Calculated properties

- Al8As7Sb (C2, monoclinic), arsenic-site tin (site 1 of 4), doped with 3.57% tin: r2SCAN+rVV10 cell spin magnetic moment 1 μ_B, maximum local spin moment 0.279 μ_B
- Ga2Al3As3Sb2 (P1), neutral Al-on-Sb antisite (next to 4 Ga), 30-atom cell: DFT-PBEsol (remark: doubtful) cell spin magnetic moment 0.223 μ_B, maximum local spin moment 0.024 μ_B
- SiGe5N8 (I-4, tetragonal), germanium-site gallium (site 2 of 2), doped with 10% gallium: DFT (LDA) cell spin magnetic moment 1 μ_B, maximum local spin moment 0.083 μ_B
- Li4GeO4 (Cmcm), neutral Li vacancy (site 1 of 2), 36-atom cell: AM05 cell spin magnetic moment 1 μ_B, maximum local spin moment 0.157 μ_B
- rhombohedral Al4C3 (R-3m), neutral Al vacancy (site 2 of 2), 28-atom cell: DFT-PBEsol (remark: doubtful) cell spin magnetic moment 0.302 μ_B, maximum local spin moment 0.059 μ_B
- Sr2SbCl (P3m1, trigonal), neutral antimony vacancy, calculated in a cell of 36 atoms: WC (remark: doubtful: a missing or small moment may come from starting with too little spin, or none) cell spin magnetic moment 0.000 μ_B, maximum local spin moment 0.000 μ_B
- CaCl2-type GeO2, oxygen-site nitrogen, (100)-oriented, in-plane biaxial strain of -1%, 1 of 16 sites doped: DFT-PBEsol cell spin magnetic moment 1 μ_B
- NaAgN2O4 (Cm), C substituting for N (site 2 of 2), 12.5% C: DFT-PBE cell spin magnetic moment 1 μ_B, maximum local spin moment 0.261 μ_B
- Mo2W2S7Se (Cm, monoclinic), tungsten-site antimony (site 2 of 2), on 1 of 4 sublattice sites: r2SCAN+D3(BJ)-ATM (remark: doubtful) cell spin magnetic moment 0.125 μ_B, maximum local spin moment 0.030 μ_B
- Mg2GeSiN4 (P2_1, monoclinic), nitrogen-site sulfur (site 4 of 4), on 1 of 16 sublattice sites: vdW-DF cell spin magnetic moment 1 μ_B, maximum local spin moment 0.315 μ_B
- SbTiNbO6 (P-1, triclinic), oxygen-site nitrogen (site 4 of 6), doped with 4.17% nitrogen: DFT-PBEsol cell spin magnetic moment 1.001 μ_B, maximum local spin moment 0.490 μ_B
- NiPtHf2Ge2 (P-4m2, tetragonal), nickel-site silver, on 1 of 4 sublattice sites: DFT-PBEsol (remark: doubtful) cell spin magnetic moment 0.018 μ_B, maximum local spin moment 0.002 μ_B